a free-standing (101) film of 5 cation layers cut from tetragonal (P42/nmc) HfO2, indexed on a 3.6 × 3.6 × 5.2 Å cell, with 4 H2O taken up on each face per 45 Å² cell
functional: PBEsol on r2SCAN+rVV10 geometries
remark: not checked against measurements; it may have no barrier to the lower form; only metastable
energy relative to the bulk monoclinic (P21/c) phase and free H2O at 0 K: 4.4 meV per cation

vacuum-separated ZrO2 (100) slab containing 6 cation planes and constructed from the non-centrosymmetric orthorhombic structure (space group Pca2_1), bulk P along [001], H2O surface density of 2 per 26 Å² on each of the two faces
functional: LDA on r2SCAN+rVV10 geometries
remark: not checked against measurements
energy relative to the bulk monoclinic (P21/c) phase and free H2O at 0 K: -88.0 meV per cation
energy of the crystal that it was cut from relative to the bulk monoclinic (P21/c) phase: 40.1 meV per cation